Simulation summary

At the SevenNet-0 (machine-learned potential) level, NiPtBi2 [P-3m1] shows a wavenumber of the lowest-lying optical phonon at the Brillouin zone centre (negative if imaginary) of 70.05 cm⁻¹.
According to BLYP, K2Li4BiSb [Pmm2] has an electron effective mass of 0.17 m_e.
According to DFT-HSE06, CdZn2S2Se [I-4m2] (at a pressure of 3 GPa) has a calculated minimum direct band gap of 2.587 eV.
At the DFT-HSE06 level, SnHfO4 [Pmmm] shows a ρ of 8.113 g/cm^3, a mean NN distance of 2.071 Å, a lattice constant a of 3.203 Å, a unit-cell edge length b of 6.792 Å, a unit-cell edge length c of 6.798 Å and an average distance from the Hf site to its 6 nearest neighbors of 2.081 Å.
At the MACE-MPA-0+D3(BJ) (machine-learned potential) level, Ba2CuAgO3 [Cm] shows an elastic-constant Debye temperature TD of 206.7 K.
According to DFT-HSE06, ordered GaP0.8Sb0.2 [I-4m2] (lattice parameters set to Ga5As4Sb values) (remark: without LO-TO splitting) has a maximum zone-center phonon frequency (no LO-TO splitting) of 345 cm⁻¹.
At the DFT-r2SCAN level, Be3ZnSeTe3 [Pm] (-1% biaxial strain parallel to (100)) shows a wavenumber of the lowest-lying optical phonon at the Brillouin zone centre (negative if imaginary) of 57.48 cm⁻¹.
At the DFT-HSE06 level, MgCd3S2Se2 [R-3m] shows a calculated Eg of 0.84 eV.
At the DFT-r2SCAN level, PdSn2 [Fm-3m] (uniaxial strain ∥ [001]: +1.5%) shows a near-Fermi-level density of states (DOS, window half-width ≈ 0.2 eV) of 0.360 states/eV per atom, an average electron speed at the Fermi level of 10.14 10⁵ m/s, an E_strain of 0.871 meV/atom and an axial stress under uniaxial loading (tensile positive) of 0.857 GPa.
At the DFT-PBEsol level, AgSbSn [Amm2] shows a ΔEf of 0.06 eV atom⁻¹.
According to B1WC, HgAl2Se4 [P-42m] has a calculated minimum direct band gap of 2.129 eV.
At the DFT-r2SCAN level, AgNi5 [Pmmm] (on the lattice of AgCu5) shows a mean NN distance of 2.482 Å and an average distance from the Ni site to the atoms in its nearest-neighbour shell of 2.561 Å.
According to DFT (LDA), BaCu2Ga2 [I4/mmm] (remark: doubtful: it includes the strain energy of another functional's geometry) has a ΔEf of -0.18 eV atom⁻¹.
At the DFT-PBEsol level, PdCo8 [I4/mmm] (+3% biaxial strain parallel to (001)) shows a near-Fermi-level density of states (DOS, window half-width ≈ 0.2 eV) of 1.098 states/eV per atom, a spin polarisation near the Fermi level of -72.07 %, a largest local magnetic moment (spin contribution) of 1.749 μB, an E_strain of 15.36 meV/atom and a mean biaxial stress (tension positive) of 6.626 GPa.
At the DFT-r2SCAN level, TiOsIrAl [F-43m] shows an electron effective mass of 0.44 m_e.
According to PET-OMAD-S (machine-learned potential), Cd2Hg2SSeTe2 [Cmm2] has a ΔEf of -0.30 eV atom⁻¹.